DFT results

With LAK, we obtain for tetragonal bismuth oxyselenide(101) [#139] (7.5-Å-thick slab) an ionization potential of 4.9 eV. In experiments on Bi2O2Se (I4/mmm), the ionisation energy is 5.1 eV (n-type, valence band level). Calculations on BaCaTi2O6 [P4/mmm] with SevenNet-0+D3(BJ) (machine-learned potential) yield a volume of 12 Å³ per atom.